AlN (aluminum nitride), defect pair of a Sc substitutional on Al and a Li substitutional on Al, charge -1, spin 1/2, about Cs symmetry, nucleus: N with 3 Al at 1.82 to 1.85 Å and 1 Li at 1.95 Å, 3.21 Å from the atom with the most spin, mean of 2 alike
functional: DD-PBE0 on HSE06 geometries
remark: the sign means little, as η is near 1
quadrupole coupling eQVzz/h of ¹⁴N: 0.56 MHz